Computed values

We ran r2SCAN+SOC on a (110)-oriented AgAu3Sc2 surface in P4mm (9.9 Å thin film) (remark: doubtful: it includes the strain energy of another functional's geometry) and found that its surface energy per unit area is 1.21 J/m^2.